First-principles data

| formula | space group | case | method | remark | result |
|---|---|---|---|---|---|
| ZrNb3CN3 | P3m1 | - | GGA-PBEsol | - | formation energy -1.3 eV per atom |
| MgHfO3 | R-3 | neutral Hf-on-Mg antisite, 40-atom cell | r²SCAN | - | average outward relaxation of the first-neighbor shell around the defect 0.019 angstrom; largest atomic shift in the host crystal 0.142 angstrom |
| RaGaAs | P3m1 | (11-20) surface, 8.7 Å film | GGA-PBEsol | doubtful: the gap is so narrow that the bands may be crossed or inverted | computed minimum direct energy gap 0.553 eV |
| SiO₂ | Pmma | neutral missing silicon atom (V_{Si}) (site 2 of 2), periodic cell with 36 atoms | DD-RSH-CAM | - | computed highest occupied to lowest unoccupied eigenvalue gap 8.760 eV; total spin magnetic moment of the cell 4 μB; maximum local spin moment 0.782 μB |
| Ni₅Si₂ | P2/m | silver dopant on a nickel site (Ag_{Ni}) (11-fold site), substituted fraction x = 1/20 | r²SCAN | - | unit-cell edge length a 5.695 angstrom; b 4.907 angstrom; lattice parameter c 6.284 angstrom; ⟨d⟩ from the doped site to its 11 NNs 2.608 angstrom; change in average atomic volume 2.419 % |
| Ta₃NbV₂C₃ | Cm | neutral missing tantalum atom (Va_{Ta}) (site 3 of 3), periodic cell with 27 atoms | r²SCAN | - | DOS within ~0.4 eV of EF 0.490 states/eV per atom |
| SrHgSn | Cmc2₁ | - | r²SCAN | - | unit-cell edge length a 4.930 angstrom; b 8.537 angstrom; lattice parameter c 8.361 angstrom |
| AgSnBi (10-11) surface | R-3m | 11.5 Å thick | r2SCAN+SOC | - | DOS within ~0.2 eV of EF 0.393 states/eV per atom |
| Sr₆Si₂SO | C2/m | - | GGA-PBEsol | - | bulk modulus 41 GPa |
| Np₂Rh₂In | P4/mbm | - | r²SCAN | - | net magnetization 1.4 μ_B/atom |
| WAl₄ | Cm | sodium dopant on a tungsten site (Na_{W}) (11-fold site), substituted fraction x = 1/6 | r²SCAN | - | DOS within ~0.4 eV of EF 0.236 states/eV per atom |
| orthorhombic LaYO₃ (001) surface | Pnma | 8.8 Å thick | GGA-PBEsol | - | surface energy σ 1.2 J/m² |
| BeZn₃Te₄ (100) surface | I-42m | 11.9 Å thick | HSE06 | - | valence band maximum below the vacuum level 6.0 eV |
| NbW₃S₇Te | P3m1 | neutral interstitial niobium (Nbᵢ), periodic cell with 36 atoms | LDA | - | DOS within ~0.4 eV of EF 0.371 states/eV per atom |
| ordered BaVNiAs₀.₅P₁.₅ | C2 | - | SOGGA | - | DOS within ~0.4 eV of EF 0.550 states/eV per atom; near-EF spin polarization 32.45 %; maximum local spin moment 1.015 μB |
| LaScGa₆ | P4/mmm | indium dopant on a gallium site (In_{Ga}) (next to 8 Ga and 4 La), substituted fraction x = 1/24 | r²SCAN | - | DOS within ~0.4 eV of EF 0.417 states/eV per atom |
| Fe2Si | P-3m1 | (11-20) surface, 3.9 Å film | HSE06 | - | DOS within ~0.2 eV of EF 0.299 states/eV per atom; near-EF spin polarization -12.60 %; maximum local spin moment 2.983 μB |
| Hf₆CuTe₂ | - | film, in (10-10) orientation,, roughly 13 angstroms thick, using the ordered phase's crystallographic axes, outermost hafnium atoms replaced by zirconium | GGA-PBEsol | - | near-EF spin polarization -0.33 % |
| ordered Ga₀.₆₂₅Al₀.₃₇₅P₀.₂₅As₀.₇₅ | Pm | neutral gallium on the phosphorus site (Ga_{P}) (next to 2 Al and 2 Ga), 32-atom cell, chemical potentials of the pure elements | LDA | doubtful: it includes the strain energy of another functional's geometry | ΔEf 2.4 eV |
| Ag₁₄GaSn | Amm2 | neutral missing silver atom (V_{Ag}) (site 4 of 7), periodic cell with 32 atoms | rMS-RPBEl | - | DOS within ~0.4 eV of EF 0.289 states/eV per atom |
| Ni2In3 | P-3m1 | Cd substituting for Ni, 1 in 12 | AM05 | doubtful: it includes the strain energy of another functional's geometry | substitution energy E_sub 1.2 eV |
| L12 FePd₃ | - | aluminum dopant on an iron site (Al_{Fe}), substituted fraction x = 1/8 | r²SCAN | - | DOS within ~0.4 eV of EF 0.688 states/eV per atom; near-EF spin polarization -36.53 %; total spin magnetic moment of the cell 30.98 μB; maximum local spin moment 3.576 μB |
| Co₇Cu | R-3m | - | r2SCAN+rVV10 | - | DOS within ~0.4 eV of EF 0.725 states/eV per atom; near-EF spin polarization -64.40 %; maximum local spin moment 1.916 μB |
| eulytine (Bi₄Si₃O₁₂) | - | palladium dopant on a silicon site (Pd_{Si}), substituted fraction x = 1/6 | r²SCAN | - | ⟨d⟩ from the doped site to its 4 NNs 1.927 angstrom; change in average atomic volume 1.046 % |